DFT results

formula	space group	system	functional	approximate Zr share of the projected DOS at the Fermi level [%]	approximate Al share of the projected DOS at the Fermi level [%]
Al$_{3}$Zr (zirconium trialuminide)	I4/mmm, #139	randomly distributed Zr vacancies, D023 structure, 2.9 per 100 lattice sites, or 12% of the Zr sites	r2SCAN on PBEsol geometries	69	31